Calculated properties

When monoclinic P3 Ta2 (C2/m, no. 12) is calculated with r²SCAN+rVV10, the electronic DOS in a window of about ±0.2 eV centered on the Fermi energy is 0.456 states/eV per atom.
When Pt4TiSSe9 (P3m1) (on the lattice of Hf4TiSSe9) is calculated with DFT-PBEsol, the theoretical electronic band gap is 0.28 eV.
We ran r²SCAN+SOC on TaPb2 (P6222) and found that its theoretical electronic band gap is 0.00 eV.
When Ba2TlSbO6 (Fm-3m) (-1.5% biaxial strain in the (001) plane) is calculated with hybrid DFT (HSE06), the theoretical electronic band gap is 1.29 eV.
When tetragonal Cu2 Mg1 Pd5 (I4/mmm, no. 139) is calculated with DFT-PBEsol, the lowest zone-centre optic mode frequency (negative when imaginary) is 101.9 cm^-1.
We ran hybrid DFT (HSE06) on rhombohedral Ba1 Cl6 V1 (R-3, no. 148) (two-up, one-down spin sequence) and found that its maximum local spin moment is 1.028 μB.
When trigonal Ge1 S1 Se3 Sn1 (P3m1, no. 156) ((0001) biaxial strain, ε = +0.8%) is calculated with r²SCAN+D3(BJ), the mean atomic volume is 23.9 Å3/atom.
We ran DFT (r2SCAN) on tetragonal Na3TaO4 (sodium orthotantalate) (I-42m, no. 121) and found that its formation energy is -2.47 eV per atom.
We ran MACE-MPA-0 (machine-learned potential) on monoclinic As1 Se5 Zr4 (C2/m, no. 12) ((001) biaxial strain, ε = -2.4%) and found that its energy relative to the unstrained structure is 11.62 meV per atom and its avg. in-plane stress (+ = tension) is -3.339 GPa.
When hexagonal Co6 Ge1 Ni1 (P-6m2, no. 187) is calculated with SevenNet-l3i5 (machine-learned potential), the mean atomic volume is 11.2 Å3/atom.
We ran PET-OMat-S (machine-learned potential) on rhombohedral La1 Se2 Tl1 (R-3m, no. 166) and found that its formation energy is -1.46 eV per atom.
We ran LDA (VWN) on rhombohedral Cu3 Mg2 Ni1 (R-3m, no. 166) and found that its electronic DOS in a window of about ±0.2 eV centered on the Fermi energy is 0.351 states/eV per atom.
We ran mTASK on hexagonal Ga2 Ni3 Sc1 (P63/mmc, no. 194) (-3% uniaxial deformation along [0001]) and found that its electronic DOS in a window of about ±0.4 eV centered on the Fermi energy is 0.418 states/eV per atom.
We ran DFT (r2SCAN) on tetragonal Cd1 Pb1 S2 (P4/mmm, no. 123) and found that its electronic DOS in a window of about ±0.2 eV centered on the Fermi energy is 0.101 states/eV per atom.
When monoclinic Cu1 Ga1 Y1 (C2/m, no. 12) is calculated with HSE12s+SOC, the mean atomic volume is 19.4 Å3/atom.
We ran DFT (LDA) on SrZn3Ga (I4mm) (-0.75% biaxial strain in the (110) plane) and found that its electronic DOS in a window of about ±0.2 eV centered on the Fermi energy is 0.454 states/eV per atom.